Computed values

Task: estimate the DFT-r2SCAN result for Ag1 Fe1 La2 N1 (P4/mmm) (remark: metallic, and in good metals electrons carry most of the heat).
Answer: bulk-to-shear modulus ratio 2.24, longitudinal sound velocity 4.39 km/s, transverse elastic wave velocity vt 2.32 km/s, average sound velocity 2.60 km/s, Debye temperature 280 K and κ_min 0.66 W/mK

Task: estimate the DFT-r2SCAN result for Ta2NiP (P21/m) (remark: metallic, and in good metals electrons carry most of the heat).
Answer: bulk-to-shear modulus ratio 1.91, longitudinal sound velocity 5.66 km/s, transverse elastic wave velocity vt 3.15 km/s, average sound velocity 3.51 km/s, Debye temperature 431 K and κ_min 1.1 W/mK

Q: What does DFT-r2SCAN give for P1 Ti2 (I4/mmm) (remark: metallic, and in good metals electrons carry most of the heat)?
A: The bulk-to-shear modulus ratio is 1.87, the longitudinal sound velocity is 7.55 km/s, the transverse elastic wave velocity vt is 4.22 km/s, the average sound velocity is 4.70 km/s, the Debye temperature is 571 K and the κ_min is 1.5 W/mK.

Q: What does DFT-r2SCAN give for Co2 La3 Si4 (C2/m) (remark: metallic, and in good metals electrons carry most of the heat)?
A: The bulk-to-shear modulus ratio is 1.48, the longitudinal sound velocity is 5.16 km/s, the transverse elastic wave velocity vt is 3.08 km/s, the average sound velocity is 3.40 km/s, the Debye temperature is 372 K and the κ_min is 0.85 W/mK.

Q: What does DFT-r2SCAN give for Ge2 In4 Sr3 (C2/m) (remark: metallic, and in good metals electrons carry most of the heat)?
A: The bulk-to-shear modulus ratio is 1.59, the longitudinal sound velocity is 3.65 km/s, the transverse elastic wave velocity vt is 2.13 km/s, the average sound velocity is 2.37 km/s, the Debye temperature is 231 K and the κ_min is 0.47 W/mK.

Q: What does DFT-r2SCAN give for Ge1 Ni6 Zr2 (P-3m1) (remark: metallic, and in good metals electrons carry most of the heat)?
A: The bulk-to-shear modulus ratio is 4.78, the longitudinal sound velocity is 5.31 km/s, the transverse elastic wave velocity vt is 2.15 km/s, the average sound velocity is 2.43 km/s, the Debye temperature is 306 K and the κ_min is 0.95 W/mK.

Q: What does DFT-r2SCAN give for Ca1 Hf2 Pd9 (P4/mmm) (remark: metallic, and in good metals electrons carry most of the heat)?
A: The bulk-to-shear modulus ratio is 2.16, the longitudinal sound velocity is 4.65 km/s, the transverse elastic wave velocity vt is 2.49 km/s, the average sound velocity is 2.78 km/s, the Debye temperature is 327 K and the κ_min is 0.84 W/mK.

Task: estimate the DFT-r2SCAN result for Mo3 Nb2 W3 (Immm) (remark: metallic, and in good metals electrons carry most of the heat).
Answer: bulk-to-shear modulus ratio 2.25, longitudinal sound velocity 5.66 km/s, transverse elastic wave velocity vt 2.99 km/s, average sound velocity 3.34 km/s, Debye temperature 393 K and κ_min 1.0 W/mK